Computed values

Formula & Symmetry & Method & Remark & Lowest optical phonon at the zone centre (negative if imaginary) [cm⁻¹] \\
\hline
Au2HgSiSSe3 & Cm & r2SCAN meta-GGA & doubtful: it relaxed to a cell whose proportions differ from the given one's by over 8% & 18.25 \\